mBEEF run on WAl5 (P6322), V substituting for Al (site 1 of 3), 1 in 40 finished: near-Fermi-level density of states (DOS, window half-width ≈ 0.4 eV) = 0.245 states/eV per atom
HISS+SOC run on Au2Zn2In (100) (P4/mbm), 3.9 Å thick film finished: vacuum work function = 4.48 eV
HSE run on K4ThO4 (C2/m) finished: calculated electronic band gap = 2.53 eV
HSE run on Rb2Cd2OSe2 (C2/m), P substituting for Se, 1 in 8 (remark: doubtful: it includes the strain energy of another functional's geometry) finished: substitutional energy = 2.72 eV
PBEsol+DMFT run on hexagonal Fe3Ge, point defect Mn(Ge), 1/6 substitution finished: largest paramagnetic-state d-shell local moment at long times = 1.301 μ_B, largest instantaneous d-shell magnetic moment = 2.405 μ_B
r²SCAN run on La3CrAl3Ge2 (P31m), point defect Cr(Al)⁰, supercell size: 27 atoms finished: near-Fermi-level density of states (DOS, window half-width ≈ 0.4 eV) = 0.345 states/eV per atom, spin polarization P close to the Fermi level = -12.71 %, total spin moment per cell = 13.43 μ_B, highest spin magnetic moment among all atomic sites = 3.916 μ_B
sX-LDA run on hexagonal GeSb4Te7 (P-3m1), Re substituting for Sb (site 1 of 2), 1 in 12 (remark: doubtful) finished: calculated largest Eg near the Fermi energy = 0.211 eV, total spin moment per cell = 0.000 μ_B, highest spin magnetic moment among all atomic sites = 0.001 μ_B; vs experimental value: GeSb4Te7 (amorphous): optical gap 0.5 eV (film, optical transmission)
BEEF-vdW run on InGa3Al2P6 (C2), point defect P(i)⁰, supercell size: 36 atoms finished: total spin moment per cell = 1 μ_B, highest spin magnetic moment among all atomic sites = 0.174 μ_B